DFT results

[LDA] MgCd3S2Se2 in R-3m (remark: doubtful: it includes the strain energy of another functional's geometry): heat of formation = -0.7 eV/atom
[WC] Hf4AuZnC2 in P-6m2 (remark: doubtful: it includes the strain energy of another functional's geometry): heat of formation = -0.7 eV/atom
[PBEsol] La3Ru2Pb3 in C2/m: heat of formation = -0.4 eV/atom
[LDA] In4ZrTe4 in P-1, No. 2 (remark: doubtful: it includes the strain energy of another functional's geometry): heat of formation = -0.4 eV/atom